| formula | symmetry | case | method | density of states within about 0.2 eV of the Fermi energy [states/eV per atom] |
|---|---|---|---|---|
| Ru3Pt2NiAl2 | P4/mmm | +5.4% [001]/[110] shear strain | mBEEF | 0.925 |